Calculated properties

r²SCAN gives BaRh₂Si [R3̄m, #166] a formation enthalpy of -0.64 eV/atom.

MACE-MPA-0 (machine-learned potential) predicts that Cu2CdSnS2TeSe [P1] has a transverse sound velocity vt of the polycrystalline aggregate of 1.847 km/s and a Debye temperature from elastic constants of 211.8 K.

GFN1-xTB (tight binding) gives zinc-blende gallium nitride [F4̄3m, #216] (+2.4% biaxial strain parallel to (110), zero out-of-plane strain) an E_strain of 10.32 meV per atom and an average in-plane stress (tensile positive) of 5.011 GPa.

PBEsol gives YNi3Cu2 [P6/mmm] an elastic stiffness c33 of 293.6 GPa, an elastic stiffness c44 of 68.77 GPa, a polycrystalline Poisson's ratio ν (Hill average) of 0.302, a polycrystalline P-wave velocity of 5.564 km/s, a transverse sound velocity vt of the polycrystalline aggregate of 2.962 km/s and a Debye temperature from elastic constants of 414.4 K.